r²SCAN predicts that Al3O6V (P2, no. 3) has a crystallographic density D_x of 4.24 g/cm³, a decomposition energy (negative if stable) of 42 meV/atom and a cohesive energy (E_coh) of 6.35 eV atom⁻¹.

r²SCAN predicts that Hg8MgS12Zn3 (Fmm2, no. 42) has a volume per atom of 23.9 Å³ per atom.

r²SCAN+rVV10 predicts that LiP15Si9W4 (P-3m1, no. 164) has a volume per atom of 18.6 Å³ per atom.

r²SCAN gives the (001) surface of Ti2Ru3Ga2 (I4/mmm) a surface formation energy of 1.28 J m-2.

HSE predicts that Ba4Ce3HfO12 (R-3c, no. 167) has a crystallographic density D_x of 6.81 g/cm³ and a decomposition energy (negative if stable) of 18 meV/atom.

r²SCAN predicts that the (100) surface of Li2CuGeS4 (I-42m) has an E_vac − E_F of 4.54 eV.

r²SCAN predicts that a Va_{N}^{0} center in LiN3Si2 (Cmc21, no. 36) has a M_tot(with vacancy) − M_tot(pristine) of 1 μB.

r²SCAN+rVV10 gives Ba2Bi (I4/mmm) an elastic shear modulus of 16 GPa and a Young modulus of 39 GPa.

r²SCAN predicts that Ga4O9Sc2 (P-3c1, no. 165) has a crystallographic density D_x of 5.36 g/cm³ and a cohesive energy (E_coh) of 5.64 eV atom⁻¹.

r²SCAN predicts that Ba2O3PtSc (P4/nmm, no. 129) has a crystallographic density D_x of 7.10 g/cm³, a decomposition energy (negative if stable) of 97 meV/atom, a cohesive energy (E_coh) of 5.89 eV atom⁻¹ and a DOS(E_F) of 0.11 per eV per atom.

r²SCAN predicts that AuC2V3 (P2/m, no. 10) has an elastic shear modulus of 94 GPa and a Young modulus of 247 GPa.

HSE predicts that RbTl3Ca8CoTa9NbSbO39 (P1) has a theoretical band gap E_g of 3.15 eV.

r²SCAN gives As2LuNi4 (P42/mnm, no. 136) a bulk modulus B_0 of 166 GPa.

HSE gives Ba7Hf6Nb2O24 (R-3m) a magnetic moment per atom of 0.00 μB per atom.

G0W0 with spin-orbit coupling predicts that tin disulfide (Fd-3m, no. 227) has a theoretical band gap E_g of 2.25 eV. Experiment gives SnS2 (hexagonal, P-3m1) a band gap of 2.3 eV.

r²SCAN+rVV10 gives Cs2Mg24Te25 (I-4m2, no. 119) an elastic shear modulus of 13 GPa and a Young modulus of 35 GPa.

r²SCAN gives a Va_{C}^{0} center in C4Cr4Pa (I4/m, no. 87) a M_tot(with vacancy) − M_tot(pristine) of 0.47 μB.

r²SCAN+rVV10 gives As2Te2Se (R-3m) a crystallographic density D_x of 6.01 g/cm³, a decomposition energy (negative if stable) of -1 meV/atom and a cohesive energy (E_coh) of 2.80 eV atom⁻¹.

r²SCAN+rVV10 gives Ca3Ge2Ni2Se3 (I4/mmm, no. 139) a crystallographic density D_x of 4.81 g/cm³, a decomposition energy (negative if stable) of 276 meV/atom, a cohesive energy (E_coh) of 4.51 eV atom⁻¹ and a DOS(E_F) of 0.28 per eV per atom.

r²SCAN predicts that the lithium iodate (110) surface (Pnma, no. 62) has a surface formation energy of 0.33 J m-2.

r²SCAN+rVV10 predicts that Al4As7In4Sb (P1, no. 1) has a volume per atom of 25.9 Å³ per atom.

the study of a defect (r²SCAN, against HSE06's band edges) gives a Cu_{i} center in X2-scandium oxyorthosilicate (C2/c, no. 15) a mid-gap defect formation energy in the most favourable chemical-potential limit of 2.00 eV and a Cu_i formation energy (E_F at midgap, elemental Cu reference) of 2.00 eV.

r²SCAN predicts that IrOs2W (Cmcm, no. 63) has an elastic shear modulus of 243 GPa and a Young modulus of 603 GPa.

r²SCAN+rVV10 predicts that Bi2OSe2 (P4/nmm, no. 129) has a formation energy of -0.74 eV atom⁻¹.